Computed values

r2SCAN+rVV10 predicts that one HCl molecule in amorphous TiSi2O6 (at one cell's lowest site, centred 2.96 Å from the nearest atom of the undisturbed glass, closest contact H to O 2.02 Å, at rest) (remark: a learned potential made the glass; for the intact gas, which may also react with the glass) has a highest harmonic frequency from the guest-only partial Hessian of 2800 cm-1, a harmonic wavenumber ν̃ of the 2nd highest guest mode in a rigid glass matrix of 410 cm-1, a guest harm. vib. freq. (3rd highest, glass fixed) of 340 cm-1, a 4th highest harmonic frequency from the guest-only partial Hessian of 110 cm-1, a 5th highest harmonic frequency from the guest-only partial Hessian of 80 cm-1 and a 6th highest harmonic frequency from the guest-only partial Hessian of 40 cm-1.
r2SCAN+rVV10 gives one H2 molecule in amorphous Sc2O3 (at one cell's lowest site, centred 2.07 Å from the nearest atom of the undisturbed glass, closest contact H to O 1.84 Å, at rest) (remark: a learned potential made the glass; for the intact gas, which may also react with the glass) a highest harmonic frequency from the guest-only partial Hessian of 4010 cm-1, a harmonic wavenumber ν̃ of the 2nd highest guest mode in a rigid glass matrix of 1240 cm-1, a guest harm. vib. freq. (3rd highest, glass fixed) of 800 cm-1, a 4th highest harmonic frequency from the guest-only partial Hessian of 690 cm-1, a 5th highest harmonic frequency from the guest-only partial Hessian of 600 cm-1 and a 6th highest harmonic frequency from the guest-only partial Hessian of 560 cm-1.
r2SCAN+rVV10 gives one H2O molecule in amorphous La2Si2O7 (at one cell's bottleneck, in a ring of 2 La, 4 Si and 6 O atoms, centred 1.7 Å from the nearest atom of the undisturbed glass, closest contact H to O 1.52 Å, at the transition state) (remark: a learned potential made the glass; for the intact gas, which may also react with the glass; a lower path may be missing) a highest harmonic frequency from the guest-only partial Hessian of 3560 cm-1, a harmonic wavenumber ν̃ of the 2nd highest guest mode in a rigid glass matrix of 2920 cm-1, a guest harm. vib. freq. (3rd highest, glass fixed) of 1620 cm-1, a 4th highest harmonic frequency from the guest-only partial Hessian of 1100 cm-1, a 5th highest harmonic frequency from the guest-only partial Hessian of 780 cm-1 and a 6th highest harmonic frequency from the guest-only partial Hessian of 620 cm-1.
r2SCAN+rVV10 gives one Xe atom in amorphous GeSe2 (at one cell's lowest site, centred 3.24 Å from the nearest atom of the undisturbed glass, closest contact Xe to Se 3.78 Å, at rest) (remark: a learned potential made the glass) a highest harmonic frequency from the guest-only partial Hessian of 60 cm-1, a harmonic wavenumber ν̃ of the 2nd highest guest mode in a rigid glass matrix of 40 cm-1 and a guest harm. vib. freq. (3rd highest, glass fixed) of 30 cm-1.
r2SCAN+rVV10 gives one H2 molecule in amorphous-phase Na2Si2O5 (static geometry at the minimum-energy site of one simulation cell, centre 2.83 Å from the closest atom of the guest-free glass, closest contact H···O = 2.53 Å) (remark: a learned potential made the glass) a highest harmonic frequency from the guest-only partial Hessian of 4280 cm-1, a harmonic wavenumber ν̃ of the 2nd highest guest mode in a rigid glass matrix of 510 cm-1, a guest harm. vib. freq. (3rd highest, glass fixed) of 350 cm-1, a 4th highest harmonic frequency from the guest-only partial Hessian of 310 cm-1, a 5th highest harmonic frequency from the guest-only partial Hessian of 200 cm-1 and a 6th highest harmonic frequency from the guest-only partial Hessian of 120 cm-1.